Computed values

| Formula | Space group | Case | Theory | Remark | Result |
|---|---|---|---|---|---|
| O-site N near the a-Al2O3/a-InGa3Zn2O8 interface | - | site in the amorphous InGa3Zn2O8 film, 2.5 Å off interface 1, bonds to 2 gallium and 2 zinc | DFT-HSE06 | one site in one model; a metastable level; the glass itself may hold the carrier; includes a wider rearrangement of the stack; not converged with the cell's size; an unsure charge correction; this method missed its lab check; includes rebonding | energy of the vertical +3 → +4 charge transition level measured from the valence band edge of amorphous InGa3Zn2O8 0.27 eV; structural relaxation energy after vertical charging, q = +3 to q = +4 2.12 eV; configuration-coordinate difference ΔQ between the +4 and +3 charge states 28.3 amu^½ Å |
| diamond (C) | - | As_C-C_i complex, charge state -1, Cs symmetry | PBEsol at r2SCAN's lattice | the defect has a further local mode, which wasn't calculated | mean C–C distance (defect C to 3 neighbours) 1.365 angstrom |
| α-quartz SiO2 | P3221 | S on O's site next to interstitial F, charge 0, spin 1/2, about C1 symmetry, nucleus: F with 1 Si at 1.60 Å, part of the defect, 4.23 Å from the atom with the most spin | PBEsol on HSE06 geometries | - | local spin population from Voronoi analysis 0.002 electrons |
| bixbyite In2O3 | Ia-3, cubic | Ga_In-Si_In complex, charge +1, C1 symmetry, local vibrational mode: the 4th highest of 4 found about its light atoms | DFT-r2SCAN | its lab check passed, but had no case like this | harmonic frequency ω 694 1/cm; harmonic wavenumber for ²⁸Si → ³⁰Si isotopic substitution at the Si atom of the defect 690 1/cm |